First-principles data

1. Sn$_{2}$La$_{6}$NO in #225, N-site As (As$_\text{N}$), 1 in 4: mBEEF (remark: doubtful: it includes the strain energy of another functional's geometry) substitutional energy 2.3 eV
2. HfSiC2 in P-4m2, Sb substituting for Si, 1 in 8: rev-vdW-DF2 (remark: doubtful: it includes the strain energy of another functional's geometry) substitutional energy 2.5 eV
3. SnHgAg$_{2}$SSe$_{3}$ in #8, Hg-site In (In$_\text{Hg}$), 1 in 4: vdW-DF3-opt1 (remark: doubtful: it includes the strain energy of another functional's geometry) substitutional energy -0.5 eV
4. ordered Hg$_{0.5}$Zn$_{0.5}$S in #33, S-site Cl (Cl$_\text{S}$) (site 1 of 2), 1 in 16: DFT-r2SCAN substitutional energy 0.4 eV
5. SrTa2O6 in P4/mmm, Nb substituting for Ta, 1 in 8: DFT-PBEsol substitutional energy 0.7 eV
6. chalcopyrite ZnGeAs$_{2}$, Ge-site Ni (Ni$_\text{Ge}$), 1 in 8: DFT-r2SCAN (remark: doubtful) substitutional energy 1.2 eV
7. Zr$_{2}$Hf$_{3}$Se$_{6}$Te$_{4}$ in #156, Zr-site Sn (Sn$_\text{Zr}$) (site 1 of 2), 1 in 6: DFT-PBEsol (remark: doubtful: it includes the strain energy of another functional's geometry) substitutional energy 3.3 eV
8. Cu$_{3}$Ag$_{5}$ in #99, Cu-site Cd (Cd$_\text{Cu}$) (site 1 of 3), 1 in 12: DFT-r2SCAN substitutional energy -0.1 eV
9. NbB2 in P-3m1, O substituting for B, 1 in 36: MACE-MPA-0 (machine-learned potential) substitutional energy 1.5 eV
10. B2 FeSi, Si-site Sb (Sb$_\text{Si}$), 1 in 16: AM05 (remark: doubtful: it includes the strain energy of another functional's geometry) substitutional energy 3.7 eV
11. Cu$_{2}$SrO$_{3}$ in #65, Sr-site Mo (Mo$_\text{Sr}$), 1 in 6: DFT-PBEsol substitutional energy 4.2 eV
12. ZnHgCd$_{2}$S$_{4}$ in #115, S-site P (P$_\text{S}$) (next to 2 Cd and 2 Hg), 1 in 16: PET-OMat-S (machine-learned potential) substitutional energy 1.4 eV
13. SrSn2 in P-3m1, As substituting for Sn, 1 in 18: PET-OMAD-S (machine-learned potential) substitutional energy 0.0 eV
14. D022 Al$_{3}$Nb in #139, Nb-site Re (Re$_\text{Nb}$), 1 in 9: DFT-PBEsol substitutional energy 1.5 eV
15. AgRh$_{2}$Se$_{4}$ in #141, Se-site Te (Te$_\text{Se}$), 1 in 16: TM (remark: doubtful: it includes the strain energy of another functional's geometry) substitutional energy 0.1 eV
16. CdZn7S6Se2 in P1, As substituting for Se (next to 4 Zn), 1 in 4: r²SCAN+SOC (remark: doubtful: it includes the strain energy of another functional's geometry) substitutional energy 2.2 eV
17. Ga$_{7}$P$_{4}$As$_{2}$Sb in #160, Ga-site Si (Si$_\text{Ga}$) (site 3 of 7), 1 in 21: DFT-HSE06 (remark: doubtful) substitutional energy 1.9 eV
18. PdAgO3 in Cmmm, N substituting for O (3-fold site), 1 in 18: DFT-PBEsol substitutional energy 2.5 eV
19. SnPd$_{4}$Mn$_{2}$Sb in #166, Mn-site Cr (Cr$_\text{Mn}$), 1 in 8: DFT-r2SCAN substitutional energy 0.6 eV
20. Mg2Cd3S4Te in I-4m2, Ag substituting for Cd (next to 4 S), 1 in 15: MACE-MPA-0 (machine-learned potential) substitutional energy 1.2 eV
21. pyrite-type SnO$_{2}$, Sn-site Rh (Rh$_\text{Sn}$), 1 in 16: DFT-PBEsol substitutional energy 3.4 eV
22. NiCoZr$_{2}$Sb$_{2}$ in #43, Co-site Rh (Rh$_\text{Co}$), 1 in 4: DFT-HSE06 (remark: doubtful: it includes the strain energy of another functional's geometry) substitutional energy -1.5 eV
23. Sn$_{3}$CuPd$_{4}$Ba$_{2}$ in #115, Ba-site Cs (Cs$_\text{Ba}$), 1 in 8: r²SCAN+SOC (remark: doubtful: it includes the strain energy of another functional's geometry) substitutional energy 2.4 eV
24. TaPd in P4/nmm, In substituting for Pd, 1 in 16: r²SCAN+SOC substitutional energy 1.3 eV